DFT results

crystal & symmetry & functional & remark & D(E) averaged from about 0.4 eV below to about 0.4 eV above E$_F$ [states/eV per atom] \\
\hline
NaTh$_3$ & Pm$\bar{3}$m & DFT-LDA & doubtful & 1.482 \\
Ti4Co7Ge6 & Im-3m & r²SCAN & doubtful: the average over energy may be far from the value at the Fermi level itself, and can even change the other way & 0.541 \\